Calculated properties

At the r2SCAN+U level, CaFeSnF6 in P4_2nm, No. 102 shows an absolute value of the spin moment μ_S at the Fe site (SOC included) of 3.42 Bohr magnetons and a net spin magnetic moment including spin–orbit interaction of 4.00 μB per formula unit. According to r2SCAN+rVV10, NaTl2USe4 in P2/m, No. 10 has an absolute value of the spin moment μ_S at the U site (SOC included) of 1.26 Bohr magnetons. At the r2SCAN+U level, KCuHfF7 in Cmcm shows an absolute value of the spin moment μ_S at the Cu site (SOC included) of 0.80 Bohr magnetons. According to r²SCAN, U3Ru4Al12 in P6_3/mmc, No. 194 has an absolute value of the spin moment μ_S at the U site (SOC included) of 1.92 Bohr magnetons. According to r2SCAN+rVV10, Tl2Bi2US6 in C2/m has an absolute value of the spin moment μ_S at the U site (SOC included) of 1.76 Bohr magnetons. At the r2SCAN+rVV10 level, Pb5MnS6 in C2/m shows an absolute value of the spin moment μ_S at the Mn site (SOC included) of 4.40 Bohr magnetons. At the r²SCAN level, K3InNp2O9 in P-3m1, No. 164 shows an absolute value of the spin moment μ_S at the Np site (SOC included) of 0.95 Bohr magnetons. According to r2SCAN+U, NaWF6 in C2/m, No. 12 has an absolute value of the spin moment μ_S at the W site (SOC included) of 0.41 Bohr magnetons and a net spin magnetic moment including spin–orbit interaction of 0.92 μB per formula unit. According to r2SCAN+rVV10, LaTiTe3 in C2/m has an absolute value of the spin moment μ_S at the Ti site (SOC included) of 0.87 Bohr magnetons and a net spin magnetic moment including spin–orbit interaction of 1.01 μB per formula unit. According to r2SCAN+U, BiWO2 in R-3m, No. 166 has an absolute value of the spin moment μ_S at the W site (SOC included) of 1.51 Bohr magnetons. At the r²SCAN level, LaNpN3 in Imma shows an absolute value of the spin moment μ_S at the Np site (SOC included) of 1.12 Bohr magnetons. At the r²SCAN level, PtRu2O6 in P-3m1, No. 164 shows an absolute value of the spin moment μ_S at the Ru site (SOC included) of 0.48 Bohr magnetons. According to r²SCAN, NiRuIr3 in P2_1/m, No. 11 has an absolute value of the spin moment μ_S at the Ni site (SOC included) of 0.42 Bohr magnetons, an absolute value of the spin moment μ_S at the Ru site (SOC included) of 0.28 Bohr magnetons and a net spin magnetic moment including spin–orbit interaction of 1.04 μB per formula unit. At the r²SCAN level, Zr2NiPt9 in P4/mmm, No. 123 shows an absolute value of the spin moment μ_S at the Ni site (SOC included) of 1.29 Bohr magnetons. According to r2SCAN+U, CaBiFe2O6 in I4mm has an absolute value of the spin moment μ_S at the Fe site (SOC included) of 3.54 Bohr magnetons. At the r2SCAN+U level, Tl3CdFe2F9 in C2 shows an absolute value of the spin moment μ_S at the Fe site (SOC included) of 3.45 Bohr magnetons. At the r2SCAN+U level, FeTaO4 in Cmm2, No. 35 shows an absolute value of the spin moment μ_S at the Fe site (SOC included) of 4.00 Bohr magnetons and a net spin magnetic moment including spin–orbit interaction of 1.67 μB per formula unit. According to r2SCAN+rVV10, Na3Ce2AcTe6 in C2/m has an absolute value of the spin moment μ_S at the Ce site (SOC included) of 1.04 Bohr magnetons. According to r2SCAN+rVV10, Cs2PaUS6 in Fm-3m, No. 225 has an absolute value of the spin moment μ_S at the U site (SOC included) of 1.08 Bohr magnetons. At the r²SCAN level, V2RhAu in P4/mmm, No. 123 shows an absolute value of the spin moment μ_S at the V site (SOC included) of 1.30 Bohr magnetons. According to r2SCAN+U+rVV10, KWCl6 in C2/c has an absolute value of the spin moment μ_S at the W site (SOC included) of 0.61 Bohr magnetons. According to r2SCAN+rVV10, Na3Ac2USe6 in C2/m, No. 12 has an absolute value of the spin moment μ_S at the U site (SOC included) of 2.55 Bohr magnetons and a net spin magnetic moment including spin–orbit interaction of 2.89 μB per formula unit. At the r²SCAN level, Pu2TeF4 in R-3m, No. 166 shows an absolute value of the spin moment μ_S at the Pu site (SOC included) of 4.31 Bohr magnetons and a net spin magnetic moment including spin–orbit interaction of 9.70 μB per formula unit. According to r²SCAN, Fe2NiPt in Pmmm has an absolute value of the spin moment μ_S at the Fe site (SOC included) of 3.10 Bohr magnetons, an absolute value of the spin moment μ_S at the Ni site (SOC included) of 0.83 Bohr magnetons, an absolute value of the spin moment μ_S at the Pt site (SOC included) of 0.35 Bohr magnetons and a net spin magnetic moment including spin–orbit interaction of 7.10 μB per formula unit.